DFT results

compound	symmetry	system	method	remark	result
As2O3 (arsenious oxide)	-	Ge_As center (site 2 of 2) in a sheet, site fraction 1/8	HSE06	doubtful	electron affinity (EA) 4.23 eV
Fe3Al	Fm-3m	Li substituting for Fe (next to 8 Fe), 1 in 24	PBEsol	-	average DOS within approximately ±0.4 eV of the Fermi level 1.001 states/eV per atom; electron spin polarization in an energy window around E_F -30.57 %; total magnetic moment per cell 44.22 Bohr magnetons; maximum local spin moment 2.377 Bohr magnetons
LaOsGe3	I4mm	(100) surface, 4.4 Å film	WC	doubtful: it includes the strain energy of another functional's geometry	E_surf 1.32 J/m^2
Nb2Pt3	#12	Ag_Pt center (next to 8 Nb and 4 Pt), site fraction 1/21	HSE06	-	substitution energy 2.10 eV
Sc3Co2Pd	P4/mmm	Zn substituting for Co, 1 in 8	r2SCAN	-	a 3.206 Å; lattice parameter c 9.677 Å; mean dopant-site bond length (CN = 8) 2.797 Å; relative variation of the volume per atom 1.503 %
AgAl (100) surface	#123	d_slab = 12.8 Å	vdW-DF	-	average DOS within approximately ±0.2 eV of the Fermi level 0.327 states/eV per atom
Sn2STe	Pmc21	Se substituting for Te, 1 in 8	PBEsol	-	calculated occupied-unoccupied gap 0.142 eV
MnAuAg (110) surface	#107	d_slab = 7.1 Å	HSEsol	doubtful: it includes the strain energy of another functional's geometry	E_surf 1.09 J/m^2
HfNb2Mo	#123	Pb_Nb center, site fraction 1/16	HSE06	-	average DOS within approximately ±0.4 eV of the Fermi level 0.827 states/eV per atom
RaThN2	P63/mmc	-	optPBE-vdW	-	calculated largest E_g near the Fermi energy 0.458 eV; calculated occupied-unoccupied gap 0.458 eV
MoRh4Pt4	#139	-	MS-B86bl	-	average DOS within approximately ±0.2 eV of the Fermi level 0.930 states/eV per atom
MgY2	#123	La_Y center (13-fold site), site fraction 1/16	r2SCAN	-	substitution energy 0.00 eV